TaV3Co4Si4 (space group Pm)
functional: DFT-r2SCAN
D_calc: 7.792 g/cc
average nearest-neighbor distance: 2.328 Å
a: 6.004 Å
unit-cell parameter b: 3.547 Å
c-axis lattice parameter: 6.824 Å
β (conventional cell): 90.34 °

Ti2CrIr2NiAl2 (space group P-4m2)
functional: DFT-PBEsol
D_calc: 9.965 g/cc
average nearest-neighbor distance: 2.580 Å
a: 4.234 Å
c-axis lattice parameter: 5.994 Å
average Al-site bond length (8 nearest neighbors): 2.594 Å

Cs2SnBrCl3I2 (space group Amm2)
functional: DFT-HSE06
D_calc: 3.804 g/cc
average nearest-neighbor distance: 2.884 Å
a: 11.26 Å
unit-cell parameter b: 11.30 Å
c-axis lattice parameter: 11.31 Å

Re4Fe2PtCo3 (space group P4mm)
functional: DFT-PBEsol
remark: doubtful
D_calc: 16.22 g/cc
average nearest-neighbor distance: 2.517 Å
a: 3.052 Å
c-axis lattice parameter: 13.50 Å
Co-site bond distance averaged over the first neighbor shell: 2.671 Å

TiMo3Al8 (space group Pm)
functional: DFT-r2SCAN
D_calc: 4.900 g/cc
average nearest-neighbor distance: 2.672 Å
a: 6.866 Å
unit-cell parameter b: 2.801 Å
c-axis lattice parameter: 9.723 Å
β (conventional cell): 91.97 °

TiCrPd4 (space group C2/m)
functional: DFT-PBEsol
remark: not the ground state
D_calc: 10.17 g/cc
average nearest-neighbor distance: 2.678 Å
a: 4.632 Å
unit-cell parameter b: 8.324 Å
c-axis lattice parameter: 4.627 Å
β (conventional cell): 105.8 °

NbRuO4 (space group Cmmm)
functional: DFT-r2SCAN
D_calc: 6.375 g/cc
average nearest-neighbor distance: 2.000 Å
a: 6.508 Å
unit-cell parameter b: 6.606 Å
c-axis lattice parameter: 3.126 Å
average Ru-site bond length (6 nearest neighbors): 2.019 Å

Hf3Nb2Se9Te (space group P3m1)
functional: r2SCAN+rVV10
D_calc: 7.054 g/cc
average nearest-neighbor distance: 2.655 Å
a: 3.673 Å
c-axis lattice parameter: 31.43 Å
average Nb-site bond length (6 nearest neighbors): 2.677 Å

CsGeSbI6 (space group P-31m)
functional: DFT-HSE06
D_calc: 4.099 g/cc
average nearest-neighbor distance: 3.106 Å
a: 7.960 Å
c-axis lattice parameter: 16.07 Å

Mn3Co4Pt3 (space group P3m1)
functional: DFT-PBEsol
remark: doubtful: the run may have ended in a false, metastable or unconverged electronic or spin state
D_calc: 13.61 g/cc
average nearest-neighbor distance: 2.470 Å
a: 2.602 Å
c-axis lattice parameter: 20.50 Å
average Mn-site bond length (12 nearest neighbors): 2.524 Å

TaPt5 (space group P4/mmm)
functional: DFT-PBEsol
D_calc: 20.84 g/cc
average nearest-neighbor distance: 2.768 Å
a: 2.779 Å
c-axis lattice parameter: 11.93 Å
average Pt-site bond length (12 nearest neighbors): 2.795 Å

Li3GaN2 (space group Ia-3), -1% biaxial strain in the (110) plane
functional: DFT-r2SCAN
D_calc: 3.665 g/cc
average nearest-neighbor distance: 2.007 Å
shortest Li nearest-neighbour distance: 2.036 Å
largest Li–ligand distance in the first coordination shell: 2.525 Å
perpendicular strain ε_⊥ along the (110) normal: 0.409 %
experiment: unstrained Li3GaN2 (cubic, Ia-3): density 3.35 g/cm³ (experimental, not X-ray density)

C6H23N3NiO7Te (space group P-1)
functional: rVV10
D_calc: 2.020 g/cc
average nearest-neighbor distance: 1.167 Å
a: 7.544 Å
unit-cell parameter b: 8.552 Å
c-axis lattice parameter: 12.09 Å
average Te-site bond length (4 nearest neighbors): 1.863 Å

wurtzite CdS (space group P63mc)
functional: DFT-PBEsol
D_calc: 4.873 g/cc
average nearest-neighbor distance: 2.518 Å
a: 4.119 Å
c-axis lattice parameter: 6.703 Å
average Cd-site bond length (4 nearest neighbors): 2.519 Å
experiment: density 4.82 g/cm³ (hexagonal, 298 K), a = 4.136, c = 6.714 Å (hexagonal, 300 K)

Hg4SeS3 (space group Cmmm)
functional: DFT-r2SCAN
D_calc: 9.307 g/cc
average nearest-neighbor distance: 2.776 Å
a: 7.901 Å
unit-cell parameter b: 11.17 Å
c-axis lattice parameter: 3.952 Å
average Hg-site bond length (6 nearest neighbors): 2.794 Å

AgAu2Pb (space group Cmc2_1)
functional: DFT-PBEsol
D_calc: 14.72 g/cc
average nearest-neighbor distance: 2.834 Å
a: 3.316 Å
unit-cell parameter b: 10.90 Å
c-axis lattice parameter: 8.852 Å
average Pb-site bond length (13 nearest neighbors): 3.150 Å

Ba2Ir3Pt (space group Cm)
functional: DFT-r2SCAN
D_calc: 14.07 g/cc
average nearest-neighbor distance: 2.900 Å
a: 9.753 Å
unit-cell parameter b: 5.482 Å
c-axis lattice parameter: 9.787 Å
β (conventional cell): 109.3 °

AgInPb5 (space group P4/mmm)
functional: DFT-r2SCAN
D_calc: 9.950 g/cc
average nearest-neighbor distance: 3.286 Å
a: 4.793 Å
c-axis lattice parameter: 9.143 Å
Pb-site bond distance averaged over the first neighbor shell: 3.362 Å

PuRu (space group Pm-3m), under uniaxial strain of +0.8% in the [110] direction
functional: DFT-PBEsol
remark: doubtful
D_calc: 15.63 g/cc
average nearest-neighbor distance: 2.869 Å
shortest Pu nearest-neighbour distance: 2.869 Å
largest Pu–ligand distance in the first coordination shell: 2.886 Å
⟨ε_⊥⟩: -0.377 %
experiment: unstrained PuRu (CsCl type, Pm-3m): density 14.87 g/cm³ (X-ray density)

RuNi3Ti3Al (space group R3m)
functional: DFT-r2SCAN
D_calc: 6.848 g/cc
average nearest-neighbor distance: 2.462 Å
a: 4.209 Å
c-axis lattice parameter: 21.23 Å
average Ti-site bond length (14 nearest neighbors): 2.779 Å

Pt7Ge (space group Fm-3m), -2% uniaxial strain along [110]
functional: DFT-r2SCAN
D_calc: 19.60 g/cc
average nearest-neighbor distance: 2.731 Å
shortest Ge nearest-neighbour distance: 2.731 Å
largest Ge–ligand distance in the first coordination shell: 2.813 Å
⟨ε_⊥⟩: 0.800 %

Fe3Se2 (space group Cmcm)
functional: DFT-PBEsol
remark: doubtful
D_calc: 8.149 g/cc
unit-cell parameter b: 11.41 Å

CdSe (space group I-43m)
functional: DFT-r2SCAN
D_calc: 4.307 g/cc
average nearest-neighbor distance: 2.572 Å
a: 8.389 Å
average Cd-site bond length (4 nearest neighbors): 2.676 Å
experiment: CdSe (P63mc): density 5.74 g/cm³ (300 K)

ZrTi3Co2Pb2 (space group Pm)
functional: DFT-r2SCAN
D_calc: 8.639 g/cc
average nearest-neighbor distance: 2.463 Å
a: 5.669 Å
unit-cell parameter b: 3.885 Å
c-axis lattice parameter: 6.698 Å
β (conventional cell): 91.55 °

Sr4SnGeO8 (space group Cmmm)
functional: DFT-r2SCAN
D_calc: 5.710 g/cc
average nearest-neighbor distance: 2.094 Å
a: 5.573 Å
unit-cell parameter b: 12.55 Å
c-axis lattice parameter: 5.571 Å
average Sn-site bond length (6 nearest neighbors): 2.045 Å

Pb4SSeTe2 (space group Imma), Imma order with 62% unlike pairs
functional: DFT-HSE06
D_calc: 7.901 g/cc
average nearest-neighbor distance: 3.121 Å
a: 8.924 Å
unit-cell parameter b: 12.62 Å
c-axis lattice parameter: 8.925 Å

CaZnSi (space group P-6m2)
functional: DFT-PBEsol
D_calc: 3.555 g/cc
average nearest-neighbor distance: 2.646 Å
a: 4.114 Å
c-axis lattice parameter: 4.257 Å
average Ca-site bond length (12 nearest neighbors): 3.189 Å

La2Sn2O7 pyrochlore, under uniaxial strain of -3% in the [110] direction
functional: DFT-HSE06
D_calc: 6.886 g/cc
average nearest-neighbor distance: 2.125 Å
shortest Sn nearest-neighbour distance: 2.035 Å
largest Sn–ligand distance in the first coordination shell: 2.088 Å
⟨ε_⊥⟩: 0.857 %

Cs2CuF4 (space group I4/mmm)
functional: DFT-r2SCAN
D_calc: 5.097 g/cc
average nearest-neighbor distance: 2.282 Å
a: 4.321 Å
c-axis lattice parameter: 14.14 Å
average Cu-site bond length (6 nearest neighbors): 2.072 Å
experiment: a = 4.408, c = 14.03 Å (K2NiF4 type)

PbNb6Se16 (space group Amm2)
functional: DFT-r2SCAN
D_calc: 5.531 g/cc
average nearest-neighbor distance: 2.507 Å
a: 4.948 Å
unit-cell parameter b: 13.40 Å
c-axis lattice parameter: 18.37 Å
Se-site bond distance averaged over the first neighbor shell: 2.587 Å

Al4N3P (space group Cm)
functional: DFT-r2SCAN
D_calc: 2.990 g/cc
average nearest-neighbor distance: 1.956 Å
a: 12.06 Å
unit-cell parameter b: 3.290 Å
c-axis lattice parameter: 5.699 Å
β (conventional cell): 117.3 °

Mo2RhNi8 (space group C2/m)
functional: DFT-r2SCAN
D_calc: 9.950 g/cc
average nearest-neighbor distance: 2.491 Å
a: 13.00 Å
unit-cell parameter b: 3.605 Å
c-axis lattice parameter: 5.621 Å
β (conventional cell): 104.5 °